Computed values

When a defect pair of Ga replacing Al and Ti replacing Al in AlN (charge 0, spin 1/2, about C1 symmetry, nucleus: Al with 4 N at 1.88 to 1.90 Å, 3.03 Å from the atom with the most spin) is calculated with DD-PBE0 on HSE06 geometries, the quadrupole coupling eQVzz/h of ²⁷Al is -1.51 MHz and the net spin on the atom (in its Voronoi cell) is 0.005 electrons.